First-principles data

rock-salt CeTe by r2SCAN+rVV10 → band centre from the Fermi level (filled shells, Te 5p) -4.00 eV
copper tin phosphide CuSnP$_2$ (I$\bar{4}$2d, no. 122) by DFT (r2SCAN) → band centre from the Fermi level (filled shells, P 3p) -3.14 eV
intermetallic Sr$_4$InBi$_8$ (Pmm2, no. 25) by r2SCAN+rVV10 → band centre from the Fermi level (filled shells, Bi 6p) -2.45 eV
Y$_8$GeBi$_3$Te$_4$ (R$\bar{3}$m, no. 166) by r2SCAN+rVV10 → band centre from the Fermi level (filled shells, Te 5p) -4.32 eV
dysprosium manganese copper phosphide DyMnCu$_4$P$_3$ (Pnma, no. 62) by DFT (r2SCAN) → band centre from the Fermi level (filled shells, P 3p) -4.68 eV
AuSn2Se4 (Cc) by r2SCAN+rVV10 → band centre from the Fermi level (filled shells, Se 4p) -3.43 eV
La$_4$BiSb$_2$As (P2/m, no. 10) by r2SCAN+rVV10 → band centre from the Fermi level (filled shells, As 4s) -9.79 eV, electrons per atom (filled shells, As 4p) 3.9, band centre from the Fermi level (filled shells, As 4p) -1.79 eV
AuSn$_2$GeTe$_4$ (P2/m, no. 10) by r2SCAN+rVV10 → band centre from the Fermi level (filled shells, Ge 4s) -7.64 eV, electrons per atom (filled shells, Ge 4p) 2.2, electrons per atom (filled shells, Te 5s) 1.8, band centre from the Fermi level (filled shells, Te 5s) -11.60 eV, electrons per atom (filled shells, Te 5p) 4.2, band centre from the Fermi level (filled shells, Te 5p) -3.28 eV
ThAsTe (P4/nmm, no. 129) by r2SCAN+rVV10 → band centre from the Fermi level (filled shells, As 4p) -3.06 eV, electrons per atom (filled shells, Te 5s) 1.7, band centre from the Fermi level (filled shells, Te 5s) -11.76 eV, electrons per atom (filled shells, Te 5p) 4.3, band centre from the Fermi level (filled shells, Te 5p) -3.45 eV
rubidium copper scandium selenide RbCuScSe$_3$ (P2$_1$/m, no. 11) by r2SCAN+rVV10 → band centre from the Fermi level (filled shells, Se 4p) -2.14 eV
Ag$_2$SbTe$_2$Se (Cmc2$_1$, no. 36) by r2SCAN+rVV10 → band centre from the Fermi level (filled shells, Te 5s) -11.03 eV, electrons per atom (filled shells, Te 5p) 4.4, band centre from the Fermi level (filled shells, Te 5p) -2.44 eV, electrons per atom (filled shells, Se 4p) 4.6, band centre from the Fermi level (filled shells, Se 4p) -2.56 eV
Bi$_3$Te$_2$Se (P$\bar{3}$m1, no. 164) by r2SCAN+rVV10 → band centre from the Fermi level (filled shells, Te 5p) -2.95 eV, electrons per atom (filled shells, Se 4p) 4.5, band centre from the Fermi level (filled shells, Se 4p) -3.29 eV